Computed values

With r²SCAN, we obtain for HfSnGe2O8 (space group #35) an atomic volume of 11 A^3/atom.

Calculations on ordered In0.5Ga0.5P0.5Sb0.5 (space group #160) (+2.4% strain applied along the [0001] axis) with optB88-vdW yield a DOS within ~0.2 eV of EF of 0.108 states/eV per atom and a uniaxial tensile stress (negative in compression) of 1.906 GPa.